Within r2SCAN meta-GGA, a Zn atom (bonded to 4 O; 3.53 Å from the defect) at an O vacancy (charge +2; the missing O was bonded to 3 In and 1 Ga; nearest metals In at 2.0 Å, Ga at 2.2 Å, In at 2.4 Å, In at 2.8 Å and Zn at 3.5 Å) in InGaZnO$_{4}$ in a low-density amorphous state at 4.75 g/cm³ (remark: such values missed their lab check; a learned potential made the glass) is found to have an electric quadrupole interaction constant C_Q(⁶⁷Zn) of -18.0 MHz and an EFG tensor asymmetry of 0.84.